Task: estimate the HSE result for a nearest-neighbor Fe_Ga–N_i pair in gallium(III) nitride (charge +1, spin 5/2, about C1 symmetry, nucleus: Ga with 4 N at 1.94 to 1.95 Å, 3.16 Å from the atom with the most spin) (remark: a state with opposed spins is lower; not HSE06's ground state; the isotropic part lacks core polarization).
Answer: A_iso(⁶⁹Ga) 6.20 MHz and axial hyperfine coupling constant b of ⁶⁹Ga (with A∥ = a + 2b) 0.94 MHz